[GGA-PBEsol] Ca2ZrPbO6 (P4/mmm): electron effective mass = 0.32 m₀
[vdW-DF-cx] Hf5CuSn3 (P63/mcm), at 8 GPa: DOS within ~0.4 eV of EF = 0.664 states/eV per atom
[r²SCAN] CoO (cobalt(II) oxide) (#160): total magnetic moment per atom = 0.0 μB per atom
[SevenNet-l3i5 (machine-learned potential)] Co4Fe9Mn3 (#47): V/N = 11 Å^3/atom